β-Si3N4, substitutional lithium impurity at the silicon site, net charge -3 e | DFT-r2SCAN | off-center displacement of Li: 0.06 angstrom
Mo in No. 229, substrate-free layer, 1.1 nm thick, parallel to the (100) plane, 7 ML thick | RPBE on rescaled r2SCAN geometries (remark: functionals differ widely on its moments) | Fermi-level DOS per atom: 1.15 states/(eV atom)
monoclinic ZrO2 in P21/c, Re on Zr's site, in its lowest form at each charge | DFT-HSE06 (remark: the supercell may bias an open shell's anisotropy; not checked against measurements) | dΔE_f/dε for (001) in-plane biaxial strain (positive in tension), q = +1, ε_F = 0 at the VBM: 120 meV/% | formation energy change per unit tensile strain under [100] uniaxial stress, q = +1, E_F at the valence band maximum: 55 meV/%
hydrolysis in liquid water of the Si–C linkage of a Si(OSiH3)2(OH)-CH3 cluster representing a low-dielectric-constant organosilicate, 3 additional explicit water molecules, pure water, associative mechanism | r2SCAN-D4/SMD//B3LYP-D4 (remark: this method missed its lab check) | activation free energy at 25 °C (largest rise from the reactants or any earlier minimum): 183.9 kJ/mol | log10 of the per-bond transition state theory rate in s⁻¹ at 25 °C in pure H2O: -19.4
wurtzite ZnO co-doped with Na (4.17% of cation sites) and B (4.17% of cation sites), no applied stress, one SQS realization with cell contents Zn44Na2B2O48 | r2SCAN+rVV10 (remark: not checked against measurements) | unit-cell dimension a: 3.203 angstrom | c lattice parameter: 5.168 angstrom
B-substituted wurtzite GaN (4.17% cation-site substitution), (0001)-oriented film at 0% epitaxial strain, biaxial, one Ga46B2N48 special quasirandom structure, uniform switching through the hexagonal layered (h-BN-type) phase | HSE06 on r2SCAN+rVV10 geometries | computed energy gap (at the transition state): 3.46 eV
zincblende SiGe, substitutional yttrium impurity at the silicon site, ordered alloy, total magnetic moment 1 μB for q = 0 and 0 μB for q = -1 | HISS (remark: such values missed their lab check) | free-to-bound emission linewidth at 0 K (hole capture in charge state -1): 0.11 eV
InGaZnO4 in the amorphous phase, O atom (bonded to 1 In and 2 Ga; 3.85 Å from the defect) at interstitial H (charge +1; as a hydroxyl; nearest metals In at 2.5 Å, In at 2.7 Å, Ga at 2.7 Å, Ga at 2.9 Å and In at 3.1 Å) | DFT-r2SCAN (remark: not checked against measurements; a learned potential made the glass; without the cell's charged background, about 0.2 eV higher per unit of positive charge; with the core hole its sign may differ) | initial-state O 1s core-level binding energy shift relative to the O average in the defect-free film: -0.04 eV | change in the atom's initial-state O 1s binding energy on introducing the defect: 0.17 eV
alpha-Al2O3, substitutional nickel impurity at the aluminum site, defect conc. 1E20/cm3, q = -1, 2 unpaired e⁻, directional avg., excl. free-carrier scattering | HSE06 (partly with r2SCAN force constants) + T-matrix and Boltzmann transport (remark: the same calculation in r2SCAN missed its lab check on dopants that give free carriers; the defect's scattering is probably a little low; leaves out scattering by the defect's spin or reorientation) | lattice thermal conductivity at room temperature with defect scattering from force-constant changes only: 35.7 W/(m K)
second intermediate in the aqueous cleavage of the Zr-N bond of Zr(OH)3-NH2 (a cluster model of the oxidised surface of a nitride of Zr) by H3PO4, 3 further explicit waters, etchant at 1 mol/L, a path on which the metal first binds the new group; at this point: with the bond whole and a new group other than water on the metal | ωB97M-V/SMD//B3LYP-D4 | WBI of the Zr–N bond to the leaving group: 0.38 | net atomic charge of the zirconium centre from intrinsic atomic orbitals: 1.70 e | IAO-derived partial atomic charge on the N being displaced: -0.78 e
gas-phase dissociation SbH2Ph → SbH2 + Ph | B2GP-PLYP-D3(BJ)//ωB97X-D3(BJ) (remark: not checked against measurements) | BDE at 0 K: 2.86 eV
an isolated pair of neutral Cl and Co atoms, lowest electronic state found, relative to the separate atoms | scalar-relativistic ωB97M-V (remark: not checked against measurements) | E_int at R = 1.1 Å: 36.68 eV | E_int at R = 1.2 Å: 22.62 eV | E_int at R = 1.3 Å: 13.36 eV | E_int at R = 1.4 Å: 7.173 eV | E_int at R = 1.5 Å: 2.965 eV | E_int at R = 1.6 Å: 0.169 eV
a 3-atom Mo cluster on monolayer 1T-PtSe2, lowest form found, unreacted with the surface | DFT-PBEsol (remark: the same calculation in r2SCAN+rVV10 missed its lab check; rests on an intact structure that is metastable against reacting with the surface; a lower structure may have been missed; the program warned about an electronic state; the flat form isn't level) | energy released per atom when isolated adatoms aggregate into the cluster (positive if exothermic): 1.52 eV | energy cost of splitting off one atom as an isolated adatom: 2.79 eV
amorphous In-Ga-Zn oxide (In:Ga:Zn = 1:1:2), Ga atom (bonded to 4 O; 2.84 Å from the defect) at interstitial H (charge +1; as a hydroxyl; nearest metals Zn at 2.3 Å, In at 2.6 Å, In at 2.8 Å, Ga at 2.8 Å and Zn at 3.3 Å) | DFT-r2SCAN (remark: not checked against measurements; a learned potential made the glass; without the cell's charged background, about 0.2 eV higher per unit of positive charge; with the core hole its sign may differ) | initial-state Ga 1s core-level binding energy shift relative to the Ga average in the defect-free film: -0.01 eV | change in the atom's initial-state Ga 1s binding energy on introducing the defect: 0.11 eV
Langmuir–Hinshelwood step Ti(C2H5)(CH3)Cl2* + H* → Ti(CH3)Cl2* + C2H6* on the Al-terminated (110) face of γ-TiAl | rev-vdW-DF2 (remark: this method missed its lab check; a much lower path may exist) | activation energy relative to the separately adsorbed reactants: 1.39 eV
adsorbate-free Si(100) with tilted dimers in a p(2×2) arrangement, band of the Mo-Cl stretch of Cl bonded to Mo (mixed with the motion of the slab's own bonds; one mode per cell) at the reacting site after the step MoO2Cl2 → MoO2Cl* + Cl*, simulation cell of 1.2 nm² | r2SCAN+rVV10 (remark: not checked against measurements; this method's intensities are noisy on Si and Ge, and weak ones by twofold or more; the product may have lower forms; less sure, as it couples to atoms that were held) | out-of-plane IR intensity per cell: 0.7 km/mol
gaseous TaCl5(NCMe), name: (acetonitrile)pentachlorotantalum | ωB97X-D3(BJ) | zero-point energy: 1.479 eV
adsorbate-free Rh(111), O atom (bonded to H and C, and to Rh of the surface) of intact adsorbed EtOH, 1.01 nm⁻² coverage | r2SCAN+rVV10 | interatomic distance between bonded O and H atoms: 0.97 angstrom | interatomic distance between bonded O and C atoms: 1.45 angstrom | O(adsorbate)-Rh(surface) bond distance: 2.23 angstrom | height above the topmost non-hydrogen atom of the adsorbate-free surface: 2.3 angstrom
w-Al0.67Sc0.33N(0001) capacitor (Pt(111) electrodes, shorted, V = 0), 8 cation planes thick, ordered alloy with zigzag chains of the rarer cation, at +2% biaxial strain, fcc Pt strained to fit the film, abrupt single-domain model | HSE06 band edges on the r2SCAN+rVV10 line-up (remark: this method missed its lab check) | conduction-band offset from the electrode Fermi level (P away from the interface): 1.93 eV | n-type SBH (polarization into the interface): 2.03 eV | hole barrier height for polarization directed away from the interface: 1.72 eV | hole barrier Φ_h at the interface with positive bound polarization charge: 1.61 eV
the gas-phase addition Mo((CH3)3CN)2(N(CH3)2)2 + NH3 → Mo((CH3)3CNH)((CH3)3CN)(N(CH3)2)2(NH2) | PW6B95-D3(BJ)//ωB97X-D3(BJ) (remark: not checked against measurements) | enthalpy of reaction at 298 K: 27.4 kJ/mol
interstitial F in a stack of amorphous HfO2 and amorphous SiO2 between TiN(001) electrodes with 1.7 more O per nm², 1.8 Å from the electrode's outer plane at interface 1 (with the amorphous HfO2), 8.6×10¹³ per cm² | DFT-HSE06 (remark: one site in one model; includes a wider rearrangement of the stack; not checked against measurements) | E_form (E_F = electrode Fermi level, μ referenced to molecular F2): -3.24 eV
the aqueous cleavage of the Si-O bond of SiH2(OH)-OSiH3 (a cluster model of hydrogen silsesquioxane) by water, 3 further explicit waters, in pure water, associative path | ωB97M-V/C-PCM//B3LYP-D4 (remark: this method missed its lab check) | Gibbs free energy of the reactant complex relative to the separated reactants at 25 °C: 18.9 kJ/mol | free energy ΔG of the reaction intermediate referenced to infinitely separated reactants (adduct, 25 °C): 91.3 kJ/mol | product-complex free energy at 25 °C, referenced to the free reactants: 27.8 kJ/mol
a-SiN:H with 20 at.% H (Si44N62H26 model), reaction Si-N + NH3 → Si-NH2 + H-N of one molecule with one Si-N bond, scission of a representative 1.71 Å bond, with 4 N around the attacked silicon and 3 Si around the leaving nitrogen, whose other bonds lie 111° and 131° from it | r2SCAN+rVV10 (remark: this method missed its lab check on reaction energies; the glass is a bond-switching model; other bonds change too; the attacked bond doesn't fully break) | ΔG_rxn (25 °C, each gas at 1 bar): 2.91 eV | ΔG_rxn (400 °C, each gas at 1 bar): 3.60 eV | ΔG_rxn (900 °C, each gas at 1 bar): 4.48 eV
Y-doped rutile TiO2 with 2 Y replacing Ti and 1 O vacancy per 16 formula units, energetically preferred among sampled configurations, mechanically free, P1 structure | r2SCAN+rVV10 (remark: not checked against measurements; the rutile cell is partly reconstructed; the rutile cell can't hold a distortion that may lower it) | O contribution to the valence band maximum: 0.98 | proportion of the conduction band edge derived from titanium states: 0.93 | proportion of the conduction band edge derived from oxygen states: 0.06